First-principles data

When an As dopant on a Se site in MgCd<sub>2</sub>SSe<sub>2</sub> (space group Imm2) (1 out of 10) is calculated with HSE06, the substitution energy is 2.54 eV.

When a N dopant on an O site (site 3 of 3) in barium manganite (BaMnO<sub>3</sub>) (space group R3m) (1 out of 18) is calculated with r2SCAN (remark: doubtful), the a-axis lattice constant is 5.677 Å, the c is 20.91 Å, the mean distance between the dopant and its 2 nearest neighbours is 1.859 Å and the per-atom volume change ΔV/V<sub>0</sub> is 0.531 %.

When a neutral vacant Te site (4-fold site) in Sc<sub>3</sub>Te<sub>4</sub> (space group Pbam) (28-atom host supercell, Sc-rich regime) is calculated with HSE06 (remark: doubtful: it includes the strain energy of another functional's geometry), the energy of formation is 1.46 eV.

We ran HSE06 on a Na dopant on a Sr site in Sr<sub>2</sub>NiTaO<sub>6</sub> (space group I4/m) (1 out of 8) and found that its density of states within about 0.4 eV of the Fermi energy is 0.069 states/eV per atom, its degree of spin polarisation around E<sub>F</sub> is 99.50 %, its total magnetic moment per cell is 3 μ_B and its max. atomic spin moment m<sub>s</sub> is 0.832 μ_B.

We ran HSE06 on a Ga dopant on an In site in thortveitite-type indium disilicate (1 out of 8) and found that its calculated largest energy gap near the Fermi level is 4.821 eV and its calculated HOMO-LUMO gap is 4.821 eV.

We ran HISS on CoC<sub>4</sub>N<sub>2</sub>H<sub>8</sub>O<sub>4</sub> (space group C2/m) and found that its calculated band gap is 4.46 eV.

When the (311) bcc chromium surface (slab thickness = 11.5 Å) is calculated with r²SCAN+rVV10, the density of states within about 0.2 eV of the Fermi energy is 0.706 states/eV per atom.

When Ca5Ir3S6O6 (space group P-62m) is calculated with HSE06 (remark: doubtful), the mixing enthalpy with respect to P-62m Ca<sub>5</sub>Ir<sub>3</sub>O<sub>12</sub> and P-62m Ca<sub>5</sub>Ir<sub>3</sub>S<sub>12</sub> is 245.0 meV/atom.